Ta(NH2)Cl4 adsorbed on the nitrogen-terminated (10-11) face of epsilon-phase TaN
functional: rev-vdW-DF2
remark: a bond is so stretched that an adsorbate may be little more than its pieces; some starts fell apart, so it may be short-lived
shortest Ta–N bond length between adsorbate and surface: 2.00 angstrom
shortest bond from adsorbate Ta to surface Ta: 2.95 angstrom
shortest Cl–Ta bond length between adsorbate and surface: 2.47 angstrom
shortest N–Ta bond length between adsorbate and surface: 2.17 angstrom
maximum Ta-Cl bond length within the adsorbate: 2.64 angstrom
maximum N-H bond length within the adsorbate: 1.03 angstrom